Simulation summary

[HSE] monoclinic magnesium wolframate: net moment = 0.0 μB per atom
[BEEF-vdW, on RPBE's structures] AlB2-type zirconium boride (0001) surface, slab: large: adsorption energy of OH by BEEF-vdW = -2.70 eV
[r²SCAN] GeSb3Se6 (space group R3, No. 146): energy of formation = -0.2 eV per atom
[HSE] TlAgV2O6 (space group C2/c): computed band gap = 3.9 eV
[r²SCAN] TaPd6In (space group P4/mmm, No. 123): bulk modulus = 187 GPa
[r2SCAN+rVV10] La5BiTe4 (space group I4/mmm): net moment = 0.0 μB per atom
[r²SCAN] HfAl4C4 (space group P-3m1, No. 164), Ne_i defect: binding energy of one added Ne atom = -4.19 eV, volume that one added Ne atom takes up = 8.9 Å³, change of the cell's net moment with one Ne atom added = 0.00 μB
[r²SCAN] Au2ZrGa (space group Fm-3m): energy of formation = -0.5 eV per atom
[r²SCAN] Hf3TiN (space group C2/m, No. 12): density = 11.26 g/cm³, energy above competing phases = 90 meV/atom, cohesive energy = 6.49 eV/atom, states at Fermi level = 0.96 per eV per atom
[r2SCAN+rVV10] BaNi (space group R-3m, No. 166): density = 5.10 g/cm³, energy above competing phases = 39 meV/atom, cohesive energy = 3.53 eV/atom, states at Fermi level = 0.67 per eV per atom
[r²SCAN] Be2Sn2As3P (30-1) surface (space group C2, No. 5): surface energy = 0.9 J/m²
[r2SCAN+rVV10] MgCl6 (space group P-1, No. 2): net moment = 0.0 μB per atom
[r²SCAN] Ta2NbPt3 (space group Pmma, No. 51): volume = 16 Å³ per atom
[r²SCAN] Lu2AuHg (space group Fm-3m, No. 225): density = 13.74 g/cm³, energy above competing phases = 12 meV/atom, states at Fermi level = 0.47 per eV per atom
[HSE] MgBe2Se3 (space group Cc, No. 9), neutral Vac_Se defect, selenium chemical potential at its upper limit: defect formation energy = 4.2 eV
[HSE06+D3] In2BiP (space group I-42d, No. 122): computed band gap = 0.0 eV
[r2SCAN+U] Sr3Co2O6 (space group C2/c, No. 15): energy of formation = -2.3 eV per atom
[r2SCAN+rVV10] stannite-type Cu2MnGeTe4: density = 5.79 g/cm³, energy above competing phases = 26 meV/atom, cohesive energy = 3.42 eV/atom
[HSE06, as a correction to r2SCAN+rVV10] Al2WO6 (110) surface (space group P4_2/mnm, No. 136): ionisation energy by HSE06 = 8.79 eV, electron affinity by HSE06 at the most stable face = 5.74 eV
[r2SCAN+rVV10] chalcopyrite copper indium disulfide (space group I-42d, No. 122): surface energy of the lowest termination of (001) = 0.871 J/m²
[r²SCAN] CaCu4P2 (space group P4_2/mnm, No. 136): energy of formation = -0.5 eV per atom
[HSE] Zn2Ga2O5 (space group R3m): least vertical distance from the electrons' band to the next, near its edge, in HSE06, up to 5 eV = 1.96 eV
[evGW0] ordered Ba0.5Sr0.5O (space group R-3m, No. 166): computed band gap = 4.9 eV
[r2SCAN+rVV10] Cu2SnSeS2 (space group Imm2, No. 44): volume = 21 Å³ per atom
[r²SCAN] Ba2BiInSe5 (space group Cmc2_1, No. 36): electronic permittivity by r2SCAN = 7.35
[a search for hops corrected in HSE06 (with a learned potential, which alone relaxed some or all structures)] Ho6NpO12 (space group R-3): migration barrier for interstitial Cu along the easiest path, by HSE06 = 1.542 eV
[r²SCAN] Hf3P (111) surface (space group P4_2/n, No. 86): work function = 3.7 eV
[r²SCAN] Mn3Co8Si5 (space group Pm-3m, No. 221), dilute Ir solute: heat of solution of Ir = -0.60 eV, heat of solution of Ir at saturation = 0.48 eV, change of volume by one atom of Ir = 6.3 Å³
[r²SCAN] Bi8MnAl7(BO3)16 (space group C2, No. 5) (remark: the magnetic order is undecided): net moment = 0.1 μB per atom
[r²SCAN] Y36W5SeO72 (space group P-1, No. 2): energy of formation = -3.6 eV per atom
[r²SCAN] AcVO3 (space group Pm-3m, No. 221): energy of formation = -3.3 eV per atom
[r²SCAN] Sr3Ga2O6 (space group I4/mmm, No. 139), neutral Vac_Sr defect, strontium chemical potential at its upper limit: defect formation energy = 7.9 eV